amorphous In-Ga-O with In:Ga = 1:5, O atom (bonded to 1 In and 2 Ga; 3.98 Å from the defect) at interstitial H (charge -1; as a hydroxyl; nearest metals Ga at 2.4 Å, In at 2.6 Å, Ga at 2.7 Å, Ga at 2.9 Å and Ga at 2.9 Å) / HSE06 on r²SCAN geometries (remark: such values missed their lab check; a learned potential made the glass; metals trap two of the electrons, and in HSE06 such forms are almost never as stable as charge +1) / quadrupole coupling C_Q of ¹⁷O 4.81 MHz